Computed values

We ran LDA against the same structure relaxed again on tetragonal aluminum phosphate (AlPO4) (space group #87) (compare: structure) and found that its energy in LDA above the lower structure in its try's report is 267 meV per atom. When orthorhombic Fe1 Sc1 Si1 (space group #62) (double counting: fixed, bands: pbesol, kelvin: 600) is calculated with PBEsol+DMFT at 600 K with a fixed double counting, the magnetic ions' share of the states at the poorer edge of the gap by DMFT, taken as 0 if there is no gap or a wide band sets it is 0.00 %. We ran r²SCAN+rVV10 on triclinic Nb1 S3 Zr1 (space group #1) and found that its net magnetic moment is 0.00 μB per atom. When V7Tc7Ni3Al4B14 (space group Amm2) is calculated with DFT (PBEsol), the density is 7.12 g/cm³, the energy above competing phases is 17 meV/atom and the states at Fermi level is 0.48 per eV per atom. We ran r²SCAN+U+rVV10 on Cu9Si12CO32F6 (space group P-1) and found that its formation energy is -2.36 eV per atom. We ran r2SCAN meta-GGA on Cs35Au36 (space group P-6m2) and found that its formation energy is -0.35 eV per atom. When ScHgAl (space group P63/mmc) is calculated with r2SCAN meta-GGA, the volume is 19.6 Å³ per atom. We ran diffusion Monte Carlo on cohesion (with LDA's fixed nodes) on monoclinic B11 P1 Si2 (space group #8) and found that its cohesive energy by diffusion Monte Carlo is 5.82 eV per atom. When monoclinic Nb1 S5 W1 (space group #6) is calculated with r²SCAN+rVV10, the net magnetic moment is 0.00 μB per atom. We ran r2SCAN meta-GGA on trigonal Au1 Ni2 (space group #147) and found that its density is 13.25 g/cm³, its energy above competing phases is 89 meV/atom, its cohesive energy is 4.15 eV/atom and its states at Fermi level is 0.68 per eV per atom. When La2ZrO5 (space group R3m) is calculated with r2SCAN meta-GGA, the net magnetic moment is 0.00 μB per atom. We ran r²SCAN+rVV10 on tetragonal Au1 Hg2 In1 Te4 (space group #121) and found that its bulk modulus is 47 GPa.